{"formula": "Ag5Nb", "sg": "#123", "xc": "MACE-MPA-0 (machine-learned potential)", "softest optical mode frequency at q = 0 (negative if unstable) [cm-1]": 46.56}
{"formula": "SnGeSSe", "sg": "#10", "xc": "MACE-MPA-0 (machine-learned potential)", "softest optical mode frequency at q = 0 (negative if unstable) [cm-1]": -101.0}
{"formula": "Ga3Cu2Fe", "sg": "#123", "xc": "PET-OMat-S (machine-learned potential)", "softest optical mode frequency at q = 0 (negative if unstable) [cm-1]": 80.90}
{"formula": "Ag3Ca3AsP2", "sg": "#174", "xc": "PBEsol", "softest optical mode frequency at q = 0 (negative if unstable) [cm-1]": 74.52}
{"formula": "cadmium(II) bromide", "case": "ultrathin sheet", "xc": "PBEsol", "softest optical mode frequency at q = 0 (negative if unstable) [cm-1]": 75.47}
{"formula": "Ga4InLiSe8", "sg": "#111", "xc": "PBEsol", "softest optical mode frequency at q = 0 (negative if unstable) [cm-1]": 40.61}
{"formula": "ZnSnHg3Te5", "sg": "#160", "xc": "PET-OMat-S (machine-learned potential)", "softest optical mode frequency at q = 0 (negative if unstable) [cm-1]": -42.51}
{"formula": "Mn4NbTi3", "sg": "#47", "xc": "PET-OMat-S (machine-learned potential)", "softest optical mode frequency at q = 0 (negative if unstable) [cm-1]": 112.0}
{"formula": "Zn4Mg6Sr", "sg": "#187", "xc": "MACE-MPA-0 (machine-learned potential)", "softest optical mode frequency at q = 0 (negative if unstable) [cm-1]": 68.29}
{"formula": "NiAg2CuSn4", "sg": "C2/m", "xc": "PBEsol", "softest optical mode frequency at q = 0 (negative if unstable) [cm-1]": 55.93}
{"formula": "MnRu3", "sg": "Pmmn", "xc": "SevenNet-0 (machine-learned potential)", "softest optical mode frequency at q = 0 (negative if unstable) [cm-1]": 56.93}
{"formula": "silicon", "sg": "#12", "xc": "Stillinger-Weber (force field)", "softest optical mode frequency at q = 0 (negative if unstable) [cm-1]": 116.0}
{"formula": "NiPtCo5Fe7", "sg": "#99", "xc": "EAM (force field)", "remark": "doubtful: it relaxed to a cell whose proportions differ from the given one's by over 8%", "softest optical mode frequency at q = 0 (negative if unstable) [cm-1]": 56.31}
{"formula": "AlZnHf2", "sg": "#123", "xc": "MACE-MPA-0 (machine-learned potential)", "softest optical mode frequency at q = 0 (negative if unstable) [cm-1]": 83.48}
{"formula": "Cu2SrSiTe4", "sg": "#23", "xc": "SOGGA", "softest optical mode frequency at q = 0 (negative if unstable) [cm-1]": -59.58}
{"formula": "MoW5Ta", "sg": "#42", "xc": "EAM (force field)", "softest optical mode frequency at q = 0 (negative if unstable) [cm-1]": 50.78}
{"formula": "Cd2HgZn2Se5", "sg": "R3m", "xc": "SevenNet-l3i5 (machine-learned potential)", "softest optical mode frequency at q = 0 (negative if unstable) [cm-1]": 21.70}
{"formula": "TlSc3O", "sg": "#221", "xc": "MACE-MPA-0 (machine-learned potential)", "softest optical mode frequency at q = 0 (negative if unstable) [cm-1]": 105.9}
{"formula": "CdMgCs4Si2", "sg": "#12", "xc": "PET-MAD-S 1.6+D3(BJ) (machine-learned potential)", "softest optical mode frequency at q = 0 (negative if unstable) [cm-1]": 45.03}
{"formula": "LiIn3Sb2Te2", "sg": "P-4m2", "xc": "PET-MAD-S 1.6 (machine-learned potential)", "softest optical mode frequency at q = 0 (negative if unstable) [cm-1]": 37.85}
{"formula": "SnCdZn2Ca2Ba", "sg": "#160", "xc": "PBEsol", "softest optical mode frequency at q = 0 (negative if unstable) [cm-1]": 39.89}
{"formula": "InNi4Ga3", "sg": "R-3m", "xc": "MACE-MPA-0 (machine-learned potential)", "softest optical mode frequency at q = 0 (negative if unstable) [cm-1]": 70.89}
{"formula": "Sn2ZnSe3", "sg": "#71", "xc": "PET-OMat-S (machine-learned potential)", "softest optical mode frequency at q = 0 (negative if unstable) [cm-1]": -91.44}
{"formula": "Pb2Ru2LaSr", "sg": "#99", "xc": "HSE06", "softest optical mode frequency at q = 0 (negative if unstable) [cm-1]": 65.09}
{"formula": "InBi", "sg": "P4/nmm", "case": "+1.5% biaxial strain in the (100) plane", "xc": "MACE-MPA-0 (machine-learned potential)", "softest optical mode frequency at q = 0 (negative if unstable) [cm-1]": 32.83}
{"formula": "scandium aluminate", "sg": "#167", "xc": "MACE-MPA-0+D3(BJ) (machine-learned potential)", "softest optical mode frequency at q = 0 (negative if unstable) [cm-1]": -219.3}
{"formula": "W2LaSi2C", "sg": "#123", "xc": "MACE-MPA-0 (machine-learned potential)", "softest optical mode frequency at q = 0 (negative if unstable) [cm-1]": 94.37}
{"formula": "ZnSiS", "sg": "#156", "xc": "rev-vdW-DF2", "softest optical mode frequency at q = 0 (negative if unstable) [cm-1]": 103.7}
{"formula": "C10H4Cl2N4Te4", "sg": "#14", "xc": "PET-OMat-S+D3(BJ) (machine-learned potential)", "remark": "doubtful: it relaxed to a cell whose proportions differ from the given one's by over 8%", "softest optical mode frequency at q = 0 (negative if unstable) [cm-1]": 11.69}
{"formula": "Ru2PtCuCo2Si6", "sg": "#6", "xc": "MACE-MPA-0 (machine-learned potential)", "remark": "doubtful: it relaxed to a cell whose proportions differ from the given one's by over 8%", "softest optical mode frequency at q = 0 (negative if unstable) [cm-1]": 56.45}
{"formula": "Al3Mn2Cu", "sg": "#123", "xc": "SevenNet-0 (machine-learned potential)", "softest optical mode frequency at q = 0 (negative if unstable) [cm-1]": 109.7}
{"formula": "LiMgRbTe2", "sg": "#119", "xc": "PET-MAD-S 1.6 (machine-learned potential)", "softest optical mode frequency at q = 0 (negative if unstable) [cm-1]": 50.56}